crystal; space group; system; theory; remark; result
Al3Ir; P6_3/mmc, hexagonal; -; LDA; -; electronic DOS in a window of about ±0.4 eV centered on the Fermi energy 0.228 states/eV per atom
GaSrSi; I4_1md, tetragonal; Ba_Sr center, 1 in 10; HSE06; -; electronic DOS in a window of about ±0.4 eV centered on the Fermi energy 0.329 states/eV per atom
Ni3ZnSi2; P6/mmm; -; AM05; -; electronic DOS in a window of about ±0.4 eV centered on the Fermi energy 0.427 states/eV per atom
Au2Nb; I4/mmm, tetragonal; -; r2SCAN; -; electronic DOS in a window of about ±0.4 eV centered on the Fermi energy 0.660 states/eV per atom
CsCl-type CoSi; Pm-3m; In substituting for Co, 6.25% In; r2SCAN; -; "electronic DOS in a window of about ±0.4 eV centered on the Fermi energy 0.523 states/eV per atom; spin polarisation near the Fermi level -52.34 %; maximum local spin moment 0.879 μB"
ordered Ta0.25Nb0.75As0.25P0.75; Cm, monoclinic; Sb_P center (site 5 of 6), 1 in 12; PBEsol; doubtful: it relaxed to a cell whose proportions differ from the given one's by over 8%; electronic DOS in a window of about ±0.4 eV centered on the Fermi energy 0.254 states/eV per atom
CoNiW2P4; P-3m1; neutral Ni vacancy, 32-atom cell; LDA; -; electronic DOS in a window of about ±0.4 eV centered on the Fermi energy 0.367 states/eV per atom
Sc6Mg2CO; Fm-3m, cubic; Cd_Mg center, 1 in 6; PBEsol; -; electronic DOS in a window of about ±0.4 eV centered on the Fermi energy 0.924 states/eV per atom
Cr3Si-type PtTi3; -; W_Pt center, 1 in 8; HSE06; -; electronic DOS in a window of about ±0.4 eV centered on the Fermi energy 0.907 states/eV per atom
Sr2P; Fd-3m, cubic; -; HSE06; -; electronic DOS in a window of about ±0.4 eV centered on the Fermi energy 0.361 states/eV per atom
LaIrAl2; R3m; Ni substituting for Al (site 2 of 2), 1 in 16; PBEsol; -; electronic DOS in a window of about ±0.4 eV centered on the Fermi energy 0.637 states/eV per atom
SnCu2Te3; Cm, monoclinic; -; PBEsol; -; electronic DOS in a window of about ±0.4 eV centered on the Fermi energy 0.237 states/eV per atom